* TaOsAgO6 [P312], -1% biaxial strain in the (0001) plane: DFT (r2SCAN) electronic density of states near the Fermi level (within about 0.2 eV) 0.246 states/eV per atom, spin polarization near EF 99.86 %, maximum site-projected spin moment 1.586 μB, strain energy per atom 2.371 meV per atom, mean in-plane stress σ∥ (positive = tensile) -2.785 GPa
* Ag1 Cu4 Ir3 [Cm], (001) in-plane biaxial strain of +1%, no out-of-plane cell relaxation: hybrid DFT (HSE06) electronic density of states near the Fermi level (within about 0.2 eV) 0.749 states/eV per atom
* Ca1 Fe1 Si2 [Cmcm]: DFT (PBEsol) electronic density of states near the Fermi level (within about 0.2 eV) 0.743 states/eV per atom, maximum site-projected spin moment 0.686 μB
* Pb2Se3 [R-3c]: vdW-DF electronic density of states near the Fermi level (within about 0.2 eV) 0.888 states/eV per atom
* Co1 Fe6 [R-3m], at 4.5 GPa: DFT (r2SCAN) electronic density of states near the Fermi level (within about 0.2 eV) 0.552 states/eV per atom, spin polarization near EF -54.32 %, maximum site-projected spin moment 2.849 μB, orbital magnetic moment μL of the most magnetic species 0.042 μB
* ordered TaW0.5Mo0.5N2 [P3m1], at 2 GPa: r2SCAN-L electronic density of states near the Fermi level (within about 0.2 eV) 0.311 states/eV per atom
* Mn1 Te2 [Cmce], ε_biax = +1.6% in the (001) plane: r2SCAN+rVV10 electronic density of states near the Fermi level (within about 0.2 eV) 0.415 states/eV per atom, spin polarization near EF 67.98 %, maximum site-projected spin moment 3.710 μB, strain energy per atom 3.161 meV per atom, mean in-plane stress σ∥ (positive = tensile) 1.182 GPa [measured: unstrained Mn1 Te2 (cubic, Pa-3): ordered moment 5 μB (for Mn, 4.2 K)]
* Pb2ZnSnTe4 [P4/mmm], at 1.5 GPa: DFT (PBEsol) electronic density of states near the Fermi level (within about 0.2 eV) 0.226 states/eV per atom